Calculations on Al1 B2 N3 (P6_3mc) with PET-OMat-S (machine-learned potential) yield a mean lattice thermal conductivity at 300 K of 78.36 W/(m K), a lattice thermal conductivity across the c axis at 300 K of 87.40 W/(m K), a lattice thermal conductivity along the c axis at 300 K of 60.28 W/(m K) and a mean lattice thermal conductivity at 300 K with a single isotope of each element of 82.26 W/(m K).

With LDA+U, we obtain for Cl4 Rb2 Zn1 (I4/mmm) (remark: doubtful) a hole mass (harmonic mean over directions) of 1.762 m_e.

With DFT-r2SCAN, we obtain for Cu4SnTe4 (I-42m) a density of 6.562 g/cm³, a mean distance to the nearest neighbour of 2.636 Å, a lattice constant a of 5.987 Å, a lattice constant c of 12.47 Å and a mean distance from the Sn site to its 10 nearest neighbours of 2.896 Å.

Calculations on Ga2Al5P7 (R3m) with DFT-PBEsol yield a long-wavelength refractive index (mean over directions) of 2.989.